Calculated properties

(cyclopentadienyl)tris(dimethylamido)hafnium adsorbed on a full inhibitor layer of trimethoxy(propyl)silane (bound by Si(nPr)(OMe)3 + H* → SiC5H13O2* + CH4O; 2.8 per nm²), less one molecule per cell, on amorphous SiO2 with 4.1 OH per nm² (1.45 nm² cell) was studied in r2SCAN+rVV10 (remark: not checked against measurements; one patch of a glass that a learned potential made; the adsorbed precursor has a lower state, perhaps behind a barrier; the slab has a lower form), where its molecular adsorption energy (negative if bound) equals -0.93 eV.

Within rev-vdW-DF2//r2SCAN+rVV10, tricarbonyl(1,3-cyclohexadiene)ruthenium adsorbed on a full inhibitor layer of aniline (bound by aniline → C6H6N* + ½ H2; 1.9 per nm²), less one molecule per cell, on clean ruthenium (0001) surface (1.57 nm² periodic slab model) (remark: not checked against measurements) is found to have a molecular adsorption energy (negative if bound) of -3.84 eV.

(cyclopentadienyl)tris(dimethylamido)hafnium adsorbed on a full inhibitor layer of thiophene (bound by thiophene → C4H4S*; 2.7 per nm²), less one molecule per cell, on clean tungsten (110) surface (1.48 nm² periodic slab model) was studied in r2SCAN+rVV10 (remark: not checked against measurements), where its molecular adsorption energy (negative if bound) equals -1.09 eV.

Within rev-vdW-DF2//r2SCAN+rVV10, tetrakis(dimethylamido)hafnium adsorbed on a full inhibitor layer of aniline (bound by aniline + OH* → C6H6N* + H2O; 4.5 per nm²) on amorphous Al2O3 with 7.2×10¹⁴ OH/cm² (1.11 nm² periodic slab model) (remark: not checked against measurements; one patch of a glass that a learned potential made; the slab has a lower form) is found to have a molecular adsorption energy (negative if bound) of -0.62 eV.

Within rev-vdW-DF2//r2SCAN+rVV10, bis(ethylcyclopentadienyl)ruthenium adsorbed on a full inhibitor layer of 2,2,6,6-tetramethyl-3,5-heptanedione (enol) (bound by Hthd + NH2* → C11H19O2* + NH3; 1.7 per nm²), less one molecule per cell, on amorphous Si3N4 with 4.3×10¹⁴ cm⁻² NH2 and 4.3×10¹⁴ cm⁻² NH (1.16 nm² periodic slab model) (remark: not checked against measurements; crowded by its periodic images; one patch of a glass that a learned potential made; the reference layer relaxed to a lower form; the slab has a lower form) is found to have a molecular adsorption energy (negative if bound) of -0.91 eV.